HSE06+D3 run on GeI3 (space group R-3), -1.5% biaxial strain in the (10-10) plane finished: computed smallest valence-to-conduction band gap at the same k-point = 2.954 eV, energy relative to the unstrained structure = 0.780 meV per atom, average in-plane normal stress (+ tensile, − compressive) = -0.163 GPa
SevenNet-0 (machine-learned potential) run on VFePdNi (space group P2/m), on the lattice of MnFePdNi finished: B_0 = 162 GPa
DFT (LDA) run on Mg2GaN (space group R-3m) finished: average volume per atom = 15.2 A^3/atom
PET-OMat-S (machine-learned potential) run on Mn3Pt (space group Pm-3n) (remark: not the ground state) finished: B_0 = 336 GPa; vs observed: Mn3Pt (Pm-3m): bulk modulus = 111 GPa
HISS run on Y2OS2 (space group P4/nmm) (remark: doubtful) finished: hole eff. mass (directional harmonic avg.) = 0.989 m₀
DFT-PBEsol run on Zr5SnN8 (space group F-43m) (remark: doubtful) finished: average high-frequency dielectric constant = 10.03, directionally averaged long-wavelength refractive index = 3.167
N12 run on SrRhIrGe2 (space group I-4m2), +1% (110) biaxial strain finished: average volume per atom = 18.7 A^3/atom
DFT-PBEsol run on Hf6CoSe2 (space group P-62m) finished: average volume per atom = 18.2 A^3/atom
DD-r2SCANH run on Mg2SnSiN4 (space group I-42m), external pressure of 3 GPa finished: computed smallest valence-to-conduction band gap at the same k-point = 3.957 eV
AM05 run on Ti3PbO (space group Cmcm), in the unit cell of Zr3PbO finished: near-Fermi-level density of states (DOS, window half-width ≈ 0.2 eV) = 1.123 states/eV per atom
r2SCAN+rVV10 run on MoSn2S4Se2 (space group C2/m), -2% (001) biaxial strain finished: total magnetic moment per atom = 0.22 Bohr magnetons per atom
PET-MAD-S 1.6 (machine-learned potential) run on CdHfRh4Zn2 (space group P4/mmm) finished: Voigt–Reuss–Hill shear modulus = 81.96 GPa, modulus of elasticity (Hill average) = 212.7 GPa, elastic stiffness constant C11 = 292.0 GPa, elastic stiffness constant C12 = 95.04 GPa, elastic stiffness constant C13 = 135.4 GPa, elastic stiffness constant C33 = 262.1 GPa